r2SCAN+rVV10 run on BaIn4Te7 [No. 31] finished: heat of formation = -0.69 eV per atom